DFT results

We ran r2SCAN+rVV10 on Ba₂CaPbTi₄O₁₂ (space group Fmm2, orthorhombic) and found that its electron band mass is 0.77 m_0.

We ran SCAN on Mg2Ga4SnGeN8 (space group Amm2) and found that its electron band mass is 0.17 m_0.

We ran vdW-DF-cx on Zn₄HgSeTe₄ (space group P1, triclinic) and found that its electron band mass is 0.07 m_0.

We ran PBEsol on ordered Sn₂.₅Ge₀.₅N₄ (space group R-3m, rhombohedral) and found that its electron band mass is 0.10 m_0.